First-principles data

At the r²SCAN+rVV10 level, Ag$_2$TeSe$_2$S (Cc) shows an EFG V$_{zz}$ (Te) of -23.1 ×10²¹ V/m², a tellurium electric field gradient (EFG) asymmetry parameter of 0.15, an EFG V$_{zz}$ (S) of 17.8 ×10²¹ V/m², a sulfur electric field gradient (EFG) asymmetry parameter of 0.09, a magnitude of C$_Q$(S) of 29.8 MHz and a maximum sulfur nuclear quadrupole resonance (NQR) frequency of 14.9 MHz.